Calculated properties

When the acid dissociation [MoOF(OH)2(H2O)2] ⇌ [MoOF(OH)3]⁻ + H2O + H⁺ in aqueous solution is calculated with r2SCAN-D4/SMD//B3LYP-D4 with 12 explicit outer waters (remark: the same calculation in ωB97M-V/SMD missed its lab check; the method's mean absolute error on like measurements is 2.6 log units), the acidity constant pK_a at 25 °C is 6.0.